{"compound": "ScTe4", "space_group": "P4/mcc", "system": "(101) facet, 9.7 Å thick film", "method": "r2SCAN+SOC", "electron affinity χ [eV]": 4.79}
{"compound": "VW2Ge3Si3", "space_group": "I4mm", "method": "vdW-DF-cx", "remark": "doubtful: it includes the strain energy of another functional's geometry", "ΔEf [eV/atom]": -0.22}
{"compound": "In3NP2", "space_group": "Imm2", "system": "(100) surface, 7.9 Å film", "method": "DFT-PBEsol", "valence band maximum below the vacuum level [eV]": 5.30}
{"compound": "ScAgZn2", "space_group": "F-43m", "method": "DFT-r2SCAN", "V/N [Å³ per atom]": 16.6}
{"compound": "Cd8SeSTe6", "space_group": "Pm", "method": "DFT-PBEsol", "average distance d_avg from S to the 4 nearest atoms [Å]": 2.605, "average distance d_avg from Se to the 4 nearest atoms [Å]": 2.696}
{"compound": "MgMoPd6", "space_group": "P4/mmm", "system": "cobalt substituting for palladium (Co_Pd) (next to 4 Mo and 8 Pd), 1 out of 24", "method": "BEEF-vdW", "density of states N(E) averaged over approximately EF ± 0.4 eV [states/eV per atom]": 0.653}
{"compound": "YPd2Sn2", "space_group": "P4/nmm", "system": "(100) surface, 6.6 Å film", "method": "DFT-HSE06", "remark": "doubtful: it includes the strain energy of another functional's geometry", "surface energy γ [J/m2]": 1.06}
{"compound": "BaRh2Si2", "space_group": "P2_1/c", "system": "cobalt substituting for rhodium (Co_Rh) (site 2 of 2), with 6.25% cobalt", "method": "DFT-r2SCAN", "density of states N(E) averaged over approximately EF ± 0.4 eV [states/eV per atom]": 0.319}
{"compound": "CsRb3Ca2H8", "space_group": "Amm2", "method": "revM06", "remark": "doubtful: it includes the strain energy of another functional's geometry", "mixing energy relative to Cs2CaH4 and Rb2CaH4 in the I4/mmm structure [meV atom⁻¹]": 3.885}
{"compound": "SrPdF4", "space_group": "I4/mcm", "system": "potassium substituting for strontium (K_Sr), 1 out of 4", "method": "N12", "remark": "doubtful: it includes the strain energy of another functional's geometry", "energy of substitution [eV]": 4.45}
{"compound": "CaNi3CuB", "space_group": "P6/mmm", "system": "silver substituting for copper (Ag_Cu), 1 out of 6", "method": "DFT-r2SCAN", "unit cell dimension a [Å]": 5.071, "c lattice constant [Å]": 6.825, "average bond length at the dopant site (6 nearest neighbors) [Å]": 2.571, "change in average atomic volume [%]": 1.500}
{"compound": "pyrite-type SiN2", "system": "(001) facet, 6.7 Å thick film", "method": "HSEsol", "calculated Eg^dir [eV]": 4.647}
{"compound": "CaCdI4", "space_group": "C2/m", "system": "sheet, 1 layer", "method": "HSE06+D3", "conduction-band effective mass [m0]": 0.43}
{"compound": "HfNbCS", "space_group": "P-6m2", "method": "DFT-r2SCAN", "density of states N(E) averaged over approximately EF ± 0.4 eV [states/eV per atom]": 0.333}
{"compound": "Cd4SnGe3As8", "space_group": "I-4m2", "method": "WC", "remark": "doubtful: it includes the strain energy of another functional's geometry", "mixing energy relative to CdGeAs2 and CdSnAs2 in the P-4m2 structure [meV atom⁻¹]": 3.850}
{"compound": "Sn3PbF12", "space_group": "P4/mmm", "method": "DFT-HSE06", "mass density [g/cc]": 3.761, "average nearest-neighbor distance ⟨dNN⟩ [Å]": 2.021}